First-principles data

formula  case  method  remark  result
the reaction CH3CH2OH* + Cl* → CH3CH2O* + HCl* on Mo(110) precovered with 8.0 Cl per nm²  1.12 nm² cell  harmonic transition-state theory on RPBE//rev-vdW-DF2  the layer rearranges into a higher form than its reference, and a lower one may exist; the barrier may be too high, as the path starts above the reactants' lowest state; may be too fast, as any rise to the separated fragments isn't counted  log10 of the forward rate coefficient in s⁻¹ per surface site at 200 °C, for unit coverages of the reactants 0.5; log10 of the forward rate coefficient in s⁻¹ per surface site at 300 °C, for unit coverages of the reactants 2.7; log10 of the forward rate coefficient in s⁻¹ per surface site at 400 °C, for unit coverages of the reactants 4.3
reaction Rh(EtCp)(cod)* → Rh(cyclo[CCH2CH2CHCHCH2CH2CH])(EtCp)* + H* on Rh(211) precovered with 1.1 (EtCp) per nm²  1.78 nm² cell, cod: 1,5-cyclooctadiene  harmonic transition-state theory on rev-vdW-DF2  this method missed its lab check on clean surfaces' barriers; an adsorbate's ring lies on the surface, and has nearly left its metal; DFT didn't follow the whole path; may be too fast, as any rise to the separated fragments isn't counted  log10(k$_f$/s⁻¹) at 200 °C 9.9; log10(k$_f$/s⁻¹) at 300 °C 10.3; log10(k$_f$/s⁻¹) at 400 °C 10.6
reaction Cu(P(CH3)3)(Cp)* → Cu(Cp)* + P(CH3)3* on Al/Cu-terminated θ-CuAl2(101)  -  harmonic transition-state theory on RPBE//rev-vdW-DF2  a bond is so stretched that an adsorbate may be little more than its pieces  log10(k$_f$/s⁻¹) at 200 °C 7.0; log10(k$_f$/s⁻¹) at 300 °C 8.1; log10(k$_f$/s⁻¹) at 400 °C 8.8
the reaction AlH3(N(CH3)3)* → AlH2(N(CH3)3)* + H* on Al/Ir-terminated IrAl(110) precovered with 2.9 PF3 per nm²  1.02 nm² cell  harmonic transition-state theory on RPBE//rev-vdW-DF2  a bond is so stretched that an adsorbate may be little more than its pieces; it may split as it lands; may be too fast, as any rise to the separated fragments isn't counted  log10(k$_f$/s⁻¹) at 200 °C 10.3; log10(k$_f$/s⁻¹) at 300 °C 10.8; log10(k$_f$/s⁻¹) at 400 °C 11.1
step CH$_3$CH$_2$OH* + Cl* → CH$_3$CH$_2$O* + HCl* on Ir(111) with a preadsorbed Cl coverage of 7.8 nm⁻²  1.03 nm² surface supercell  harmonic transition-state theory on r²SCAN+rVV10//rev-vdW-DF2  the same calculation in rev-vdW-DF2 missed its lab check on clean surfaces' barriers; the layer rearranges into a higher form than its reference, and a lower one may exist; the barrier may be too high, as the path starts above the reactants' lowest state; the search may have missed a lower arrangement of the layer  log10 of the forward rate coefficient in s⁻¹ per surface site at 200 °C, for unit coverages of the reactants -3.0; log10 of the forward rate coefficient in s⁻¹ per surface site at 300 °C, for unit coverages of the reactants -0.2; log10 of the forward rate coefficient in s⁻¹ per surface site at 400 °C, for unit coverages of the reactants 1.7; lg(k$_{rev}$/s⁻¹) at 300 °C, site-normalised, unit coverages 7.7
reaction Ti(CH3)* → Ti* + CH3* on Si/Ti-terminated C54-TiSi2(131) (axes a < b < c)  -  harmonic transition-state theory on RPBE//rev-vdW-DF2  -  log10(k$_f$/s⁻¹) at 200 °C 2.9; log10(k$_f$/s⁻¹) at 300 °C 4.6; log10(k$_f$/s⁻¹) at 400 °C 5.7; lg(k$_{rev}$/s⁻¹) at 300 °C, site-normalised, unit coverages 9.8
CHC* dissociation into CH* and C* on the Al/Ru-terminated RuAl(110) surface  -  harmonic transition-state theory on r²SCAN+rVV10//rev-vdW-DF2  the same calculation in rev-vdW-DF2 missed its lab check on barriers; the slab's lower magnetic state isn't used  log10(k$_f$/s⁻¹) at 200 °C 1.1; log10(k$_f$/s⁻¹) at 300 °C 3.2; log10(k$_f$/s⁻¹) at 400 °C 4.7; lg(k$_{rev}$/s⁻¹) at 300 °C, site-normalised, unit coverages -3.0
reaction Ti(N(CH3)2)4* + H* → Ti(N(CH3)2)3* + HN(CH3)2* on Si/Ti-terminated Ti5Si3(0001)  -  harmonic transition-state theory on optB88-vdW//rev-vdW-DF2  the same calculation in rev-vdW-DF2 missed its lab check on barriers; the program warned about an electronic state; an H atom lies under the surface at this top, so a lower path may exist; a much lower path may exist; only an estimate, as no saddle converged  log10 of the forward rate coefficient in s⁻¹ per surface site at 200 °C, for unit coverages of the reactants -6.6; log10 of the forward rate coefficient in s⁻¹ per surface site at 300 °C, for unit coverages of the reactants -3.0; log10 of the forward rate coefficient in s⁻¹ per surface site at 400 °C, for unit coverages of the reactants -0.5; lg(k$_{rev}$/s⁻¹) at 300 °C, site-normalised, unit coverages 1.2
the reaction MoBr* → Mo* + Br* on Si-terminated hexagonal MoSi2(10-11)  -  harmonic transition-state theory on RPBE//rev-vdW-DF2  no saddle, and the path may rise further  log10(k$_f$/s⁻¹) at 200 °C 2.5; log10(k$_f$/s⁻¹) at 300 °C 4.4; log10(k$_f$/s⁻¹) at 400 °C 5.6
the reaction Al(EtCp)I2* → AlI2* + (EtCp)* on Al-terminated Ni2Al3(10-11)  -  harmonic transition-state theory on optB88-vdW//rev-vdW-DF2  the same calculation in rev-vdW-DF2 missed its lab check on barriers; an adsorbate's ring lies on the surface, and has nearly left its metal  log10(k$_f$/s⁻¹) at 200 °C 5.7; log10(k$_f$/s⁻¹) at 300 °C 6.9; log10(k$_f$/s⁻¹) at 400 °C 7.7
reaction Co(tmeda)* → Co* + tmeda* on Co/Si-terminated CoSi2(110)  tmeda: tetramethylethylenediamine  harmonic transition-state theory on rev-vdW-DF2  this method missed its lab check on barriers; the saddle is mainly another motion than the bond's breaking  log10(k$_f$/s⁻¹) at 200 °C 7.5; log10(k$_f$/s⁻¹) at 300 °C 8.5; log10(k$_f$/s⁻¹) at 400 °C 9.1; lg(k$_{rev}$/s⁻¹) at 300 °C, site-normalised, unit coverages 3.8
the reaction AlH(CH2CHCH2)* → AlH* + CH2CHCH2* on Al-terminated NiAl(100)  -  harmonic transition-state theory on optB88-vdW//rev-vdW-DF2  the same calculation in rev-vdW-DF2 missed its lab check on barriers; no saddle, as the path falls straight to the products  log10(k$_f$/s⁻¹) at 200 °C 12.1; log10(k$_f$/s⁻¹) at 300 °C 12.3; log10(k$_f$/s⁻¹) at 400 °C 12.3; lg(k$_{rev}$/s⁻¹) at 300 °C, site-normalised, unit coverages 5.0
*SiH$_3$N(CH$_3$)$_2$ decomposition to *N(CH$_3$)$_2$ + *SiH$_3$ over the Si-terminated (10-12) facet of NbSi$_2$ already covered by 6.5 Br adatoms per nm²  1.53 nm² surface supercell  harmonic transition-state theory on r²SCAN+rVV10//rev-vdW-DF2  the same calculation in rev-vdW-DF2 missed its lab check on clean surfaces' barriers; the surface itself rearranges; may be too fast, as any rise to the separated fragments isn't counted  log10(k$_f$/s⁻¹) at 200 °C -11.9; log10(k$_f$/s⁻¹) at 300 °C -8.2; log10(k$_f$/s⁻¹) at 400 °C -5.7; log10(reaction probability per collision from the gas) at 300 °C, site blocking by the layer ignored -21.0
CH$_3$I(a) → CH$_3$(a) + I(a) on the Pt(111) facet  -  harmonic transition-state theory on r²SCAN+rVV10//rev-vdW-DF2  the same calculation in rev-vdW-DF2 missed its lab check on barriers  log10(k$_f$/s⁻¹) at 200 °C 7.4; log10(k$_f$/s⁻¹) at 300 °C 8.3; log10(k$_f$/s⁻¹) at 400 °C 9.0; lg(k$_{rev}$/s⁻¹) at 300 °C, site-normalised, unit coverages -5.0; log10 of the reactive sticking coefficient at 300 °C 0.0
reaction Zr(CH3O)(MeCp)2(CH3)* → Zr(CH3O)(MeCp)(CH3)* + (MeCp)* on Al-terminated D023-ZrAl3(110)  -  harmonic transition-state theory on rev-vdW-DF2  this method missed its lab check on barriers; the saddle is mainly another motion than the bond's breaking  log10(k$_f$/s⁻¹) at 200 °C 4.4; log10(k$_f$/s⁻¹) at 300 °C 6.0; log10(k$_f$/s⁻¹) at 400 °C 7.1; lg(k$_{rev}$/s⁻¹) at 300 °C, site-normalised, unit coverages -1.8; log10 of the reactive sticking coefficient at 300 °C -3.2
*Al(C$_2$H$_5$)$_3$ decomposition to *Al(C$_2$H$_5$)$_2$ + *C$_2$H$_5$ over the Al-terminated (110) facet of Al$_3$Ta already covered by 5.7 Br adatoms per nm²  1.4 nm² surface supercell  harmonic transition-state theory on RPBE//rev-vdW-DF2  an adsorbed state may be short-lived; the barrier may be far too high, as the path may not begin at the reactant's lowest pose; the layer rearranges into a higher form than its reference, and a lower one may exist; only an estimate, as no saddle converged; may be too fast, as any rise to the separated fragments isn't counted; the reactant is unbound in this method, so this means little  log10(k$_f$/s⁻¹) at 200 °C 11.6; log10(k$_f$/s⁻¹) at 300 °C 11.9; log10(k$_f$/s⁻¹) at 400 °C 12.1
surface-bound SiClN(C(CH$_3$)(NCH(CH$_3$)$_2$))(CH(CH$_3$)$_2$) splitting into surface-bound iPr-amd and SiCl on NiSi(010) with Ni/Si termination (axes b < a < c)  iPr-amd: N,N'-diisopropylacetamidinate  harmonic transition-state theory on optB88-vdW//rev-vdW-DF2  the same calculation in rev-vdW-DF2 missed its lab check on barriers; the surface itself rearranges  log10(k$_f$/s⁻¹) at 200 °C 9.0; log10(k$_f$/s⁻¹) at 300 °C 9.7; log10(k$_f$/s⁻¹) at 400 °C 10.2; lg(k$_{rev}$/s⁻¹) at 300 °C, site-normalised, unit coverages 2.7
reaction Ru(C2H5)Cp(CO)2* + O* → Ru(cyclo[CCHCHCHCH])(C2H5)(CO)2* + OH* on Ru(0001) precovered with 7.5 O per nm²  1.59 nm² surface supercell  harmonic transition-state theory on RPBE//rev-vdW-DF2  an adsorbed state may be short-lived; may be too fast, as any rise to the separated fragments isn't counted  log10 of the forward rate coefficient in s⁻¹ per surface site at 200 °C, for unit coverages of the reactants 2.2; log10 of the forward rate coefficient in s⁻¹ per surface site at 300 °C, for unit coverages of the reactants 4.0; log10 of the forward rate coefficient in s⁻¹ per surface site at 400 °C, for unit coverages of the reactants 5.3
splitting of (CH$_3$)$_3$CNH$_2$* into CH$_3$C(CH$_3$)CH$_3$* + NH$_2$* on the mixed hafnium/nitrogen-terminated HfN(100) surface  -  harmonic transition-state theory on RPBE//rev-vdW-DF2  -  log10(k$_f$/s⁻¹) at 200 °C 0.9; log10(k$_f$/s⁻¹) at 300 °C 3.1; log10(k$_f$/s⁻¹) at 400 °C 4.7; lg(k$_{rev}$/s⁻¹) at 300 °C, site-normalised, unit coverages -3.9; log10 of the reactive sticking coefficient at 300 °C -11.9
reaction Al(C2H5)2(Cp)* → Al(C2H5)(Cp)* + C$_2$H$_5$* on Al/Rh-terminated RhAl(110)  -  harmonic transition-state theory on r²SCAN+rVV10//rev-vdW-DF2  the same calculation in rev-vdW-DF2 missed its lab check on barriers; an adsorbate's ring lies on the surface, and has nearly left its metal  log10(k$_f$/s⁻¹) at 200 °C 10.8; log10(k$_f$/s⁻¹) at 300 °C 11.2; log10(k$_f$/s⁻¹) at 400 °C 11.5; lg(k$_{rev}$/s⁻¹) at 300 °C, site-normalised, unit coverages 9.2
the reaction NH3* + I* → NH2* + HI* on W(110)  -  harmonic transition-state theory on r²SCAN+rVV10//rev-vdW-DF2  the same calculation in rev-vdW-DF2 missed its lab check on barriers; a lower path, on which other bonds change too, may exist  log10 of the forward rate coefficient in s⁻¹ per surface site at 200 °C, for unit coverages of the reactants -9.9; log10 of the forward rate coefficient in s⁻¹ per surface site at 300 °C, for unit coverages of the reactants -6.0; log10 of the forward rate coefficient in s⁻¹ per surface site at 400 °C, for unit coverages of the reactants -3.2; lg(k$_{rev}$/s⁻¹) at 300 °C, site-normalised, unit coverages 7.8
reaction Cu(cod)* → Cu(cyclo[CH2CH2CHCHCH2CHCHCH])* + H* on Al/Cu-terminated η2-CuAl(001) (axes b < c < a)  cod: 1,5-cyclooctadiene  harmonic transition-state theory on rev-vdW-DF2  this method missed its lab check on barriers; the barrier may be too low, as DFT didn't follow the whole path  log10(k$_f$/s⁻¹) at 200 °C 3.0; log10(k$_f$/s⁻¹) at 300 °C 4.8; log10(k$_f$/s⁻¹) at 400 °C 6.1; lg(k$_{rev}$/s⁻¹) at 300 °C, site-normalised, unit coverages 6.9
reaction MoH2Cp2* → MoHCp2* + H* on Si-terminated Mo5Si3(110)  -  harmonic transition-state theory on r²SCAN+rVV10//rev-vdW-DF2  the same calculation in rev-vdW-DF2 missed its lab check on barriers  log10(k$_f$/s⁻¹) at 200 °C 11.6; log10(k$_f$/s⁻¹) at 300 °C 12.0; log10(k$_f$/s⁻¹) at 400 °C 12.3; lg(k$_{rev}$/s⁻¹) at 300 °C, site-normalised, unit coverages 4.1; log10 of the reactive sticking coefficient at 300 °C 0.0